Simulation summary

| Compound | Case | Theory | Remark | Result |
|---|---|---|---|---|
| gas-phase reaction Ga(acac)3 + NH3 → Ga(NH2)(acac)2 + Hacac | acac: acetylacetonato | ωB97M-V//PBE0-D3(BJ) | not checked against measurements | enthalpy of reaction at 298 K 88.9 kJ mol⁻¹; reaction Gibbs energy, Δ$_r$G, at T = 298 K and p = 1 bar 69 kJ mol⁻¹; reaction Gibbs energy, Δ$_r$G, at T = 500 K and p = 1 bar 54 kJ mol⁻¹; reaction Gibbs energy, Δ$_r$G, at T = 700 K and p = 1 bar 38 kJ mol⁻¹ |
| gas-phase reaction SbF3 + H2O → SbF2(OH) + HF | - | ωB97M(2)//PBE0-D3(BJ) | not checked against measurements | enthalpy of reaction at 298 K 26.1 kJ mol⁻¹ |
| gas-phase reaction BMe2(NHtBu) → BMe2(NH2) + Me2C=CH2 | - | ωB97M(2)//PBE0-D3(BJ) | not checked against measurements | enthalpy of reaction at 298 K 59.2 kJ mol⁻¹ |
| the gas-phase reaction Se(SiMe3)2 + NH3 → Se(SiMe3)(NH2) + SiHMe3 | - | ωB97M-V//PBE0-D3(BJ) | not checked against measurements | enthalpy of reaction at 298 K 167.7 kJ mol⁻¹; reaction Gibbs energy, Δ$_r$G, at T = 298 K and p = 1 bar 159 kJ mol⁻¹; reaction Gibbs energy, Δ$_r$G, at T = 500 K and p = 1 bar 152 kJ mol⁻¹; reaction Gibbs energy, Δ$_r$G, at T = 700 K and p = 1 bar 145 kJ mol⁻¹ |
| abstraction WOCl$_4$(g) + SiCl$_3$(g) → WOCl$_3$(g) + SiCl$_4$(g) | - | ωB97M-V//ωB97X-D3(BJ) | this method missed its lab check on transition metals' reaction enthalpies; strong spin-orbit coupling is left out | ΔH$_{rxn}$ at 298 K -194.1 kJ mol⁻¹; reaction Gibbs energy Δ$_r$G at 100 °C and 1 bar -196.9 kJ mol⁻¹; reaction Gibbs energy Δ$_r$G at 200 °C and 1 bar -197.3 kJ mol⁻¹; reaction Gibbs energy Δ$_r$G at 300 °C and 1 bar -197.6 kJ mol⁻¹; reaction Gibbs energy Δ$_r$G at 400 °C and 1 bar -197.9 kJ mol⁻¹ |
| gas-phase reaction TiCpCl3 → TiCpCl2 + Cl | - | r2SCAN+rVV10//PBE0-D3(BJ) | not checked against measurements | enthalpy of reaction at 298 K 378.2 kJ mol⁻¹ |
| gas-phase reaction HfCl3(NHtBu) → HfCl3(NH2) + Me2C=CH2 | - | ωB97M-V//PBE0-D3(BJ) | not checked against measurements | enthalpy of reaction at 298 K 74.6 kJ mol⁻¹; reaction Gibbs energy, Δ$_r$G, at T = 298 K and p = 1 bar 15 kJ mol⁻¹; reaction Gibbs energy, Δ$_r$G, at T = 500 K and p = 1 bar -27 kJ mol⁻¹; reaction Gibbs energy, Δ$_r$G, at T = 700 K and p = 1 bar -70 kJ mol⁻¹ |
| gas-phase reaction Zr(NHiPr)(NMe2)3 → Zr(NH2)(NMe2)3 + propene | - | ωB97M(2)//PBE0-D3(BJ) | not checked against measurements | enthalpy of reaction at 298 K 72.7 kJ mol⁻¹ |